Simulation summary

Task: estimate the MACE-MPA-0 (machine-learned potential) result for Fe2MnNi in P4/mmm, #123.
Answer: volume per atom 11.2 Å³ per atom

Task: estimate the PBE result for Nb6Fe8Zn15 in Fm-3m, #225.
Answer: volume per atom 14.7 Å³ per atom